Compound; Symmetry; Case; Functional; Remark; Result
CoSi2; Fm-3m; randomly distributed substitutional Al on Si sites, 12.1 defects per 100 lattice sites, i.e. 18% of the Si sublattice, static lattice, directionally averaged; PBEsol + Kubo-Greenwood; -; "residual resistivity 13.6 μΩ cm; residual resistivity per defect concentration 1.1 μΩ cm per % of sites"
TiN(001)/amorphous Al2O3/TiN(001); -; "Al atom (bonded to 3 O at 1.84 to 1.87 Å; 1.6 Å from the defect's centre; 3.6 Å into the amorphous Al2O3 from the electrode's outer plane) at an O vacancy (2.2 Å into the amorphous Al2O3 from the electrode's outer plane) in a stack"; LAK ΔSCF on r²SCAN geometries; "atoms' shifts narrowly missed their lab check; one small model of the interface; the stack has a lower, rebuilt form; the shift's zero is unsure by a few tenths of an eV; the frozen core made Al's shifts 12% off in test molecules"; core-level Al 2p binding-energy shift (relative to the mean line 3 to 5.5 Å from the metal in the amorphous Al2O3 without the defect) -0.76 eV
PtF6 adsorbed on Si-terminated PtSi(011) (axes b < a < c) precovered with 5.7 I per nm²; -; 1.58 nm² cell; RPBE//rev-vdW-DF2; "the same calculation in rev-vdW-DF2 missed its lab check on clean surfaces; the surface itself rearranges; includes a transfer of charge that depends on the cell, and is probably overstated; an adsorbed state may be short-lived; only a state on top of the layer, and a chemisorbed one may have been missed"; adsorption energy (negative if bound) -1.46 eV
wurtzite AlN; P63mc; Zr–Ge defect pair (Zr(Al)–Ge(Al)), q = +1, S = 1/2, approximate Cs symmetry; r²SCAN on HSE06 geometries; this charge is never the stable one; "net spin on all the Al atoms 0.15 electrons; net spin on all the Ge atoms 0.03 electrons; net spin on all the N atoms 0.24 electrons; net spin on all the Zr atoms 0.58 electrons"
Ge(100)-(2×1):H with one H per dimer atom; -; etch step (*Ge)2(*GeH)Ge(OH) + HF(g) → (*Ge)(*GeH)GeF(OH) + *GeH (HF breaking the Ge-Ge back bond), cell area 1.28 nm²; r²SCAN+rVV10; -; "length of the new Ge-F bond in the product 1.76 Å; length of the new Ge-H bond in the product 1.54 Å"
SiGe (F-43m) with Zn replacing 3.12% of the Ge atoms (7.3×10²⁰ cm⁻³); -; periodically doped ordered alloy, neutral impurities, r2SCAN cell parameters from before doping, excluding SOC; r2SCAN; the same calculation in HSE06 missed its lab check; theoretical change in the band gap on doping (between the host-like band edges) -0.164 eV
p(2×2) buckled-dimer reconstruction of clean Si(100); -; "band of the antisymmetric N-C stretch of CH3 bonded to N (mixed with the rock of CH3 bonded to N; the 2nd highest in wavenumber of 3 such; one mode per cell) at the reacting site after the step HfCp(NMe2)3 → Hf(C5H5)(NMe2)2* + NMe2*, 1.2 nm² surface cell"; PBEsol; the product may have lower forms; harmonic wavenumber 1153 cm-1
scandium- and hydrogen-doped Hf0.5Zr0.5O2 in the nonpolar Pbcn o-phase (6.25% of cation sites and 3.12% of anion sites, respectively); -; no applied stress, one SQS realization with cell contents Hf15Zr15Sc2O62H2; r²SCAN+rVV10; not checked against measurements; energy relative to the polar Pca21 phase 101.8 meV per formula unit
H3PO4-assisted aqueous-phase reaction GeH(OH)2-GeH3 + H2O (Ge–Ge cleavage, Ge cluster model); -; extra explicit H2O: 3, etchant: 1 mol/L, pathway: direct, no adduct; ωB97M-V/SMD//B3LYP-D4; "this method missed its lab check; ωB97M-V's barriers for Ge and SiGe are far above those from measured etch rates"; "gas-phase electronic part of the Gibbs energy barrier at 25 °C 90.2 kJ/mol; continuum solvation part of the Gibbs energy barrier at 25 °C 6.6 kJ/mol; zero-point part of the Gibbs energy barrier at 25 °C -0.2 kJ/mol; thermal enthalpy part of the Gibbs energy barrier at 25 °C -2.1 kJ/mol; entropic (-TΔS) part of the Gibbs energy barrier at 25 °C 57.9 kJ/mol"
gaseous YCl2(OSiMe3)⁺; -; doublet, cation of: dichloro(trimethylsiloxo)yttrium; ωB97X-D3(BJ); -; zero-point energy 3.143 eV
bare (111)-oriented Cu; -; band of the antisymmetric C-H stretch of CH3 bonded to N (2 modes per cell) at the reacting site after the step SiMe3(NMe2) → SiMe3* + NMe2*, 0.9 nm² surface cell; r²SCAN+rVV10; "not checked against measurements; the product may have lower forms"; infrared intensity (per cell, field normal to the surface) 3.3 km/mol
amorphous InGaZnO4 with 6.9 OH per nm²; -; band of the O-H stretch of OH bonded to Ga and In (2 modes per cell) at the reacting site before the step O-H* + O-AlCl2* → (O)2AlCl* + HCl (earlier: AlCl3 monomer binds at O-H and loses Cl as HCl), 1.2 nm² cell; r²SCAN+rVV10; "not checked against measurements; one small patch, and a learned potential made the glass; other bonds also changed, which the equation doesn't show"; infrared intensity (per cell, field normal to the surface) 40 km/mol
polar o-HfO2 with 6.25% of the cations replaced by Sr and 3.12% of the O sites left vacant as compensation; -; biaxially strained (-2%) (001) film, single Hf30Sr2O62 SQS, coherent polarization reversal by exchange of the polar and nonpolar spacer layers; HSE06 on r²SCAN+rVV10 geometries; -; theoretical band gap (at the transition state) 5.6 eV
amorphous indium-gallium oxide (1:5 In:Ga); -; "In atom (neighbours O at 2.11, 2.14, 2.14, 2.16, 2.17 and 2.35 Å; nearest metal Ga at 3.10 Å), non-defective cell, melt-quench realization 4"; HSE06 ΔSCF on r²SCAN geometries; "not checked against measurements; a learned potential made the glass"; core-level In 3d binding-energy shift (relative to its element's mean in the defect-free film) -0.52 eV
α-Al2O3; R-3c; Hg on Al's site, net spin 2 μB at charge +1 and 1 μB at charge 0; DD-r²SCAN + one-dimensional multiphonon theory with HSE06 coupling; such values missed their lab check badly, and real capture can be far faster; direct multiphonon capture cross-section at 300 K (hole capture at charge 0) 2.9e-20 cm²
P substituting for Si close to the interface of SiO2 with the polar 4H-SiC surfaces; -; 2.3 Å into the amorphous SiO2 from interface 2, the C face, (000-1), of 4H-SiC against SiO2, at a site bonded to 1 C + 3 O; HISS; "one site in one model; one charge is only metastable; its depth differs with its charge; the same calculation in HSE06 missed its lab check"; transition level above valence band of 4H-SiC (+1/0) 4.50 eV